First-principles data

HSE03 gives tetragonal Cs3FeO4 [I4/mmm] a highest spin moment of any atom of 3.178 Bohr magnetons.